First-principles data

compound, space group, method, result
copper nickel rhodium oxide (Cu3Ni2RhO6), No. 12, HSE, calculated gap of one spin 3.47 eV
ordered Rb0.5Na0.5MgAs, No. 99, r2SCAN+rVV10, field gradient Vzz (Rb) -1.13 ×10²¹ V/m²; field gradient's asymmetry (Rb) 0.00; quadrupole coupling size (Rb) 3.64 MHz; highest NQR line (Rb) 1.82 MHz; field gradient Vzz (Na) 0.86 ×10²¹ V/m²; field gradient's asymmetry (Na) 0.00